| compound | space group | functional | formation enthalpy [eV/atom] |
|---|---|---|---|
| CrSr₃N₃ | P6₃/m | r2SCAN | -0.98 |
| RhPS | Pca2₁ | r2SCAN | -0.87 |
| Y₅Gd₁₁O₂₄ | C2 | r2SCAN | -3.77 |
| TaSe2 | P-6m2 | r2SCAN+rVV10 | -0.94 |
| TiZr₂O₆ | P4₂/mnm | r2SCAN | -3.54 |
| Ni(NO₃)₂·2H₂O | P2₁/c | r2SCAN+U+rVV10 | -0.81 |
| Ca2GeB2O7 | P-421m | r2SCAN | -2.79 |
| ZnCd₂Se₂S | Cmc2₁ | r2SCAN+rVV10 | -0.79 |
| Ti₂CrSr₃O₉ | C2/m | r2SCAN+U | -3.18 |
| BiSrO₃ | R3 | r2SCAN | -1.96 |
| CrNdTeO₆ | P3̄1c | r2SCAN+U | -2.37 |
| Zn₃Ba₄F₁₄ | P6̄2m | r2SCAN | -3.50 |
| LaTa3O9 | P21/m | r2SCAN | -3.31 |
| MgZnSnO4 | Imma | r2SCAN | -2.13 |
| Bi₂EuO₄Cl | P4/mmm | r2SCAN | -2.02 |
| BeCd₄S₅ | I4̄ | r2SCAN | -0.87 |
| Zr₃CN₂ | P3̄m1 | r2SCAN | -1.66 |
| Ga₂Cu₂Te₃Se | C2 | r2SCAN+rVV10 | -0.37 |
| triplite Mn₂PO₄F | - | r2SCAN+U | -2.57 |
| Cu₃TeS₃Cl | R3m | r2SCAN | -0.31 |
| Zr₂ZnNaF₁₁ | C2/m | r2SCAN | -3.64 |
| TaFeCa₂O₆ | P2₁/c | r2SCAN+U | -3.02 |
| RuBa₂H₆ | Fm3̄m | r2SCAN | -0.67 |
| Ag₃ScP₂O₈ | C2/m | r2SCAN | -2.04 |
| Ga₂Y₄O₉ | P2₁/c | r2SCAN | -3.28 |
| delafossite-type CuNdO₂ | - | r2SCAN | -2.44 |
| NiO2 | R-3m | r2SCAN+U+rVV10 | -0.67 |
| Eu2HoTaO6 | P21/c | r2SCAN | -3.46 |
| Bi(SO4)F | C2/m | r2SCAN | -1.67 |
| ScYTeO₆ | P3̄1c | r2SCAN | -2.71 |
| K2B2S7 | C2/c | r2SCAN | -0.77 |
| SnMo(PO4)2 | C2/m | r2SCAN+U | -2.19 |